Simulation summary

α-Bi2SeO5 (space group Aem2), +1.5% biaxial strain in the (010) plane | r2SCAN+D3(BJ) | energy difference ΔE with respect to the unstrained lattice 2.051 meV/atom | mean in-plane stress (negative in compression) 1.367 GPa
HfZrTi2Mn2Ru2 (space group P-4m2, no. 115) | PBEsol | N(E) within ~0.2 eV of EF 0.795 states/eV per atom | G_Hill 81.42 GPa | E_VRH 214.4 GPa | elastic constant C11 296.8 GPa | elastic constant C12 174.0 GPa | elastic constant C13 113.1 GPa
ZnFe2CrO6 (space group R3) | vdW-DF-cx | N(E) within ~0.2 eV of EF 0.558 states/eV per atom | spin polarisation near the Fermi level -96.95 % | maximum spin magnetic moment on a single atom 3.598 μB
Ir2CoPt (space group P4mm, no. 99), moments alternating up-down-up-down | LDA | N(E) within ~0.4 eV of EF 1.369 states/eV per atom | maximum spin magnetic moment on a single atom 0.011 μB